We ran LAK on r²SCAN geometries on a Ga atom (bonded to 4 O; 2.85 Å from the defect) at an O vacancy holding one H (charge +1; as H on metal; the missing O was bonded to 2 Ga and 1 Zn; nearest metals Ga at 1.8 Å, Zn at 2.0 Å, Ga at 2.8 Å, Zn at 3.2 Å and In at 3.3 Å) in amorphous InGaZnO4 (remark: such values missed their lab check; a learned potential made the glass) and found that its nuclear quadrupole coupling constant C_Q of ⁷¹Ga is -23.8 MHz.